{"formula": "Co2CuAl3", "sg": "P4/mmm, No. 123", "case": "ε_biax = +0.75% in the (100) plane", "xc": "r2SCAN+rVV10", "volume [Å³ per atom]": 11.8}